| Compound | System | Functional | Remark | Reaction energy for incorporation (negative = exothermic) [eV] |
|---|---|---|---|---|
| clean (10-10) face of AlN | reaction In (adatom) + Al (top layer) → In (top layer) + Al (adatom) (incorporation of an adatom), surface cell area 1.23 nm² | RPBE//r2SCAN+rVV10 | not checked against measurements; includes a rearrangement of the surface | 2.11 |